CsCl-type iron monoaluminide
functional: DFT-PBE
lattice constant a: 2.874 Å
density: 5.795 g/cm³
mean distance to the nearest neighbour: 2.489 Å
shortest distance between two atoms: 2.489 Å
measured: a = 2.908 Å (CsCl type, powder diffraction), density 5.6 g/cm³